LiPdPtGa (I-4m2); r²SCAN; lightness (L*) 83; a* (CIELAB colour) 1; CIE 1976 b* coordinate 7; chroma in the CIE L*a*b* colour space 7
PdAu6Sn (P-6m2); r²SCAN; lightness (L*) 85; a* (CIELAB colour) 1; CIE 1976 b* coordinate 9; chroma in the CIE L*a*b* colour space 9
La6Sb3P2Te (C2/m); r2SCAN+rVV10; lightness (L*) 64; a* (CIELAB colour) 0.00; CIE 1976 b* coordinate -4; chroma in the CIE L*a*b* colour space 4
Ba8PdAu2N (Cmmm); r²SCAN; lightness (L*) 71; a* (CIELAB colour) 3; CIE 1976 b* coordinate 14; chroma in the CIE L*a*b* colour space 14
V6MoIr (Amm2); r²SCAN; lightness (L*) 81; a* (CIELAB colour) 2; CIE 1976 b* coordinate 3; chroma in the CIE L*a*b* colour space 4
Li9Ge4 (Cmcm); r²SCAN; lightness (L*) 60; a* (CIELAB colour) 9; CIE 1976 b* coordinate 0.00; chroma in the CIE L*a*b* colour space 9
YRhAg2 (I4/mmm); r²SCAN; lightness (L*) 74; a* (CIELAB colour) 3; CIE 1976 b* coordinate -1; chroma in the CIE L*a*b* colour space 3
Ba2Pt4CuGe3 (P-4m2); r²SCAN; lightness (L*) 75; a* (CIELAB colour) -4; CIE 1976 b* coordinate 7; chroma in the CIE L*a*b* colour space 8
Zn2InSb2 (I4/mmm); r2SCAN+rVV10; lightness (L*) 74; a* (CIELAB colour) 6; CIE 1976 b* coordinate -13; chroma in the CIE L*a*b* colour space 14
Cu5Au2Zn (I4/mmm); r²SCAN; lightness (L*) 88; a* (CIELAB colour) 3; CIE 1976 b* coordinate 11; chroma in the CIE L*a*b* colour space 12
Ta8Pt (Fmmm); r²SCAN; lightness (L*) 83; a* (CIELAB colour) -2; CIE 1976 b* coordinate 7; chroma in the CIE L*a*b* colour space 7
Y2Ni3P4 (P-4m2); r²SCAN; lightness (L*) 72; a* (CIELAB colour) 2; CIE 1976 b* coordinate 1; chroma in the CIE L*a*b* colour space 2